Sc-Zr-In compound ScZr2In (P4/mmm) by r²SCAN => theoretical E_g 0.00 eV
KAg2SbS4(301) slab (I-42m) by r2SCAN+rVV10 (remark: perhaps lowered by a distortion) => E_surf 0.38 J m⁻²
tantalum vanadium carbide Ta2V3C4 (C2/m), interstitial phosphorus (P_i) by r²SCAN => total magnetic moment of the cell with one extra P atom relative to the pristine cell 0.00 Bohr magnetons
magnesium cadmium zinc sulfide MgCdZn2S4 (I-42m) by r2SCAN+rVV10 (remark: no self-trapped carrier was found) => self-trapped hole (STH) binding energy 0.00 eV